| Crystal | Symmetry | Case | Functional | Remark | Result |
|---|---|---|---|---|---|
| amorphous SiO$_{2}$ with 4.1 OH/nm² | - | band of the O-H stretch of OH bonded to Hf and Si (one mode per cell) at the reacting site before the step O-H* + O-Hf(OMe)3* → (O)2Hf(OMe)2* + MeOH (earlier: Hf(OMe)4 monomer binds at O-H and loses OMe as MeOH), 1.5 nm² per periodic cell | rev-vdW-DF2 | not checked against measurements; one small patch, and a learned potential made the glass | per-cell infrared absorption intensity for light polarized normal to the surface 4.7 km/mol |
| cubic ordered AlSb$_{0.125}$As$_{0.875}$ | F$\bar{4}$3m | silicon at the aluminum position (Si$_{Al}$), ordered alloy, 16e site, 3 As + 1 Sb neighbours at a mean 2.49 Å | HSE06 + a hydrogenic model with r2SCAN's band mass | this method missed its lab check | trap level E$_{t}$ − E$_{v}$ (+1/0) 1.63 eV; donor ionization energy (+1/0) 0.03 eV |
| amorphous In-Ga-Zn oxide (In:Ga:Zn = 10:1:1) | - | O atom (bonded to 3 In and 1 Ga; to 2 In and 1 Ga without the defect; 3.26 Å from the defect) at interstitial H (charge -1; as a hydroxyl; nearest metals In at 2.7 Å, In at 2.8 Å, In at 2.8 Å, In at 3.0 Å and In at 3.0 Å) | DFT-r2SCAN | such values missed their lab check; a learned potential made the glass; metals trap two of the electrons, and in HSE06 such forms are almost never as stable as charge +1; includes a lasting rearrangement of the glass | ¹⁷O NMR quadrupolar coupling parameter C_Q 2.81 MHz; electric field gradient asymmetry parameter 0.78 |
| Nb_2 on clean Si(100)-p(2×2) with buckled dimers | - | lowest-energy structure found, unreacted with the surface | DFT-PBEsol | the same calculation in r2SCAN+rVV10 missed its lab check; may include a change of the surface itself; the intact adatom is only metastable; rests on an intact structure that is metastable against reacting with the surface | per-atom dissociation energy of the supported cluster into isolated adatoms -0.22 eV; E$_{detach}$ (one atom to an isolated adatom) -0.45 eV |
| cubic C | Fd$\bar{3}$m | As substituting for C at an intrinsic stacking fault (ISF) on (111), charge state 0, with its electron or hole retained, as under heavy doping | r2SCAN (VASP) | - | relaxation volume far from the fault 12.0 Å3 |
| amorphous 1:3:6 indium-gallium-zinc oxide | - | O atom (bonded to 1 In and 3 Zn; 3.86 Å from the defect) at interstitial H (charge +1; as a hydroxyl; nearest metals Zn at 2.3 Å, Zn at 2.4 Å, Zn at 2.5 Å, Ga at 2.8 Å and Zn at 2.8 Å) | DFT-r2SCAN | not checked against measurements; a learned potential made the glass; without the cell's charged background, about 0.2 eV higher per unit of positive charge; with the core hole its sign may differ | O 1s XPS binding energy shift (initial-state approximation) referenced to the mean of all O sites in the defect-free film 0.01 eV; initial-state contribution to the O 1s binding energy shift, referenced to the same atom with no defect present 0.34 eV |
| near-interface Si dangling bond backed by three O, SiO$_{2}$ on Si$_{0.75}$Ge$_{0.25}$(110) strained to Si | - | 4.3 Å into the amorphous SiO2 from interface 2, total charge 0, reaction: Si-H + H2O → Si-OH + H2 | r2SCAN+rVV10 + transition-state theory with a kT/h prefactor | one path at one site in one model; may include a change elsewhere in the stack; not checked against measurements | log10 of the forward rate constant (s⁻¹) from the ZPE-corrected barrier at 125 °C 4.1; log10 of the forward rate constant (s⁻¹) from the ZPE-corrected barrier at 400 °C 7.9; log10(k$_{rev}$/s⁻¹) with zero-point energy correction at 125 °C -14.1; log10(k$_{rev}$/s⁻¹) with zero-point energy correction at 400 °C -2.8 |
| amorphous In-Zn oxide (In:Zn = 1:2) | - | Zn atom (bonded to 4 O at 1.92 to 2.00 Å) (the lower in coupling of 2 such), defect-free, quenched sample 3 | LAK on r2SCAN geometries | such values missed their lab check; a learned potential made the glass | zinc-67 quadrupolar coupling C_Q -20.0 MHz |
| SiO$_{2}$ on (001) silicon (model 3) | - | Si atom (bonded to 1 H at 1.48 Å and 3 Si at 2.31 to 2.33 Å; bonded to the added H; 2.1 Å into the Si from the interface) at a Si vacancy with added 3 H (charge 0; spin moment 1 μB; 3.3 Å into the Si from the interface) in a stack | HSE06 ΔSCF | atoms' shifts narrowly missed their lab check; one small model of the interface; the mean of any spin-split line; the frozen core made Si's shifts 12% too large in test molecules | ΔE$_{B}$(Si 2p) referenced to the mean E$_{B}$ inside the Si without the defect -0.19 eV |
| bare β-Ga2O3(010) | - | F atom (bonded to 2 Ga of the surface) of reacted SiF4 (split into F3Si (on Ga and O) and F (on Ga)), coverage 0.73 per nm² | PBEsol ΔSCF on r2SCAN+rVV10 geometries | its lab check passed, but had no case like this; the surface is metastable, as it has a lower form; other products may be lower | E$_{B}$(F 1s) (adsorbate-free surface E$_{vac}$ = 0, calibrated to one experimental line) 691.38 eV |
| orthorhombic (Pca2_1) Hf$_{0.5}$Zr$_{0.5}$O$_{2}$(001) ferroelectric capacitor with O-terminated RuO$_{2}$(100) electrodes at zero bias | - | 8 cation planes thick, ordered alloy, rutile RuO2 strained to fit the film, abrupt single-domain model, polarization counted from cubic fluorite, with 1/2 H added for each outermost cation at its top interface, polarized away from the top interface | RPBE on r2SCAN+rVV10 geometries | not checked against measurements; sensitive to spin | E$_{z}$ in the film (+z along the out-of-plane polarization) -5.7 MV/cm |
| orthorhombic NiSi | Pnma | iridium at the nickel position (Ir$_{Ni}$), element-rich limits at μ$_{i}$ = μ$_{i}$(pure element) or where a vacancy formation energy reaches zero, other compounds neglected | DFT-r2SCAN | not checked against measurements | solution energy of Ir under Ni-rich conditions, relative to bulk Ir -0.57 eV; solution energy of Ir under Si-rich conditions, relative to bulk Ir -1.52 eV |
| additional H atom in a-Ti$_{42}$C$_{17}$N$_{41}$ | - | single model, transition state limiting the easiest long-range path, neighbours N (1.30 Å), Ti (1.83 Å), Ti (2.10 Å), ZPE not included | PBEsol on rescaled r2SCAN geometries | not checked against measurements; for H in metallic glasses such barriers are mostly above the measured ones; a learned potential made the glass | overall activation barrier per atom for permeation from H$_{2}$ in the gas phase 0.86 eV; diffusion activation energy 1.57 eV |
| sphalerite-type ZnS with Ca occupying 8.33% of the cation sublattice | - | zero external stress, random alloy modelled by one Zn$_{44}$Ca$_{4}$S$_{48}$ SQS | DFT (LDA) | not checked against measurements | total energy relative to the wurtzite structure -2.7 meV per formula unit |
| cubic Cu | Fm$\bar{3}$m | (100) cleavage through a layer of substitutional Si on Cu sites, silicon sheet concentration 3.92/nm², equivalent to 1 in every 4 primitive planar cells, neutral supercell, split at an interlayer distance of 1.79 Å | DFT-r2SCAN | this method missed its lab check | change in relaxed cleavage energy per silicon atom (energy of segregation from the crystal to the cleaved surface, negative means embrittlement) -0.29 eV; relative change in relaxed work of separation with respect to the pure crystal -5.3 % |
| O interstitial near the Al$_{2}$SiO$_{5}$/GaN(0001) interface | - | 5.4 Å into the GaN from interface 2, the N face, (000-1), of GaN against Al2SiO5, bonded to 4 Ga at charge +2, bonded to 3 Ga at charge -2, Fermi level at the VBM of GaN, against O2 molecules | DFT-HSE06 | one site in one model; includes a wider rearrangement of the stack; the defect moves or rebonds away from this site; not checked against measurements | formation energy of the defect with charge q = +2 -1.25 eV; formation energy of the defect with charge q = +1 0.24 eV |
| OsAl | Pm-3m | Pd on Al's site | DFT-r2SCAN | - | QTAIM atomic charge q(Pd) -0.19 e; μ(Pd) 0 μ_B; defect relaxation volume 2.4 Å3; nearest Pd–Os separation 2.61 angstrom; nearest Pd–Al separation 2.99 angstrom |
| gaseous InMe(SiMe3) | - | name: methyl(trimethylsilyl)indium | G0W0@ωB97X-D3(BJ)//ωB97X-D3(BJ) | not checked against measurements | electron binding energy of occupied level 7, numbered downward from the highest with degenerate levels taken together 13.5 eV; electron binding energy of occupied level 8, numbered downward from the highest with degenerate levels taken together 13.8 eV; electron binding energy of occupied level 9, numbered downward from the highest with degenerate levels taken together 14.3 eV; electron binding energy of occupied level 10, numbered downward from the highest with degenerate levels taken together 14.6 eV; electron binding energy of occupied level 11, numbered downward from the highest with degenerate levels taken together 15.5 eV; electron binding energy of occupied level 12, numbered downward from the highest with degenerate levels taken together 21.2 eV |
| clean (0001) surface of β-Si$_{3}$N$_{4}$ | - | C atom (bonded to 3 H and N; one of 6 alike) of intact adsorbed SiH(NMe2)3, areal coverage of 0.67 per square nanometer | HSE06 ΔSCF on r2SCAN+rVV10 geometries | its lab check passed, but had no case like this; the surface is metastable, as it has a lower form; at best metastable, as a reacted form is lower | E$_{B}$(C 1s) (adsorbate-free surface E$_{vac}$ = 0, calibrated to one experimental line) 291.65 eV |
| AlN(0001), with three F for every four top Al atoms | - | etch step *AlF + HCl(g) → *AlF-Cl + H (on 1 N), where Cl is shared with Al (HCl splitting its H-Cl bond), at a site with one Al that starts bonded to F at 1.67, N at 1.91, N at 1.93 and N at 1.93 Å, 1.00 nm² cell | r2SCAN+rVV10 | not checked against measurements; other bonds change too; the polar slab has an unscreened field; the product isn't quite the equation's | ΔE (separated reactants → product) -0.72 eV |
| wurtzite-structure GaN containing 4.17 at.% calcium and 4.17 at.% tin relative to total cations | - | zero external stress, random alloy modelled by one Ga$_{44}$Ca$_{2}$Sn$_{2}$N$_{48}$ SQS, no domain walls | DFT (LDA) | not checked against measurements | piezoelectric stress constant e33 0.90 C/m2; piezoelectric stress constant e31 -0.48 C/m2; piezoelectric stress constant e15 -0.34 C/m2; effective piezoelectric stress coefficient e$_{31}$,f of a clamped film -0.74 C/m2 |
| O-deficient orthorhombic Pca2_1 HfO$_{2}$ with uncompensated vacancies on 3.12% of the O sites | - | (001) film, -2% biaxial strain, Hf$_{32}$O$_{62}$ supercell, uniform polarization reversal via the tetragonal phase | HSE06 on r2SCAN+rVV10 geometries | - | calculated band gap (at the transition state) 2.3 eV |
| amorphous 2:3:1 indium-gallium-zinc oxide | - | O atom (bonded to 1 In, 1 Ga and 1 Zn; 3.68 Å from the defect) at an O vacancy (charge +2; the missing O was bonded to 4 In; nearest metals In at 2.0 Å, In at 2.3 Å, In at 2.3 Å, In at 2.4 Å and Ga at 3.8 Å) | LAK on r2SCAN geometries | such values missed their lab check; a learned potential made the glass; includes a lasting rearrangement of the glass | ¹⁷O NMR quadrupolar coupling parameter C_Q 4.10 MHz |
| amorphous Ga-Zn oxide (Ga:Zn = 1:1) | - | O atom (neighbours Ga at 1.86 Å (which has 3 O), Ga at 1.91 Å (4 O), Zn at 1.98 Å (4 O); 2.84 Å from the defect) at an O vacancy holding one H (charge -1; as H on metal; the missing O was bonded to 1 Ga and 3 Zn; nearest metals Ga at 1.8 Å, Zn at 2.6 Å, Zn at 2.6 Å, Zn at 2.7 Å and Ga at 2.8 Å) | LAK ΔSCF on r2SCAN geometries | not checked against measurements; a learned potential made the glass; metals trap two of the electrons; includes a lasting rearrangement of the glass; without the cell's charged background, about 0.2 eV higher per unit of positive charge | E$_{B}$(O 1s) − ⟨E$_{B}$(O 1s, defect-free film)⟩ 0.33 eV |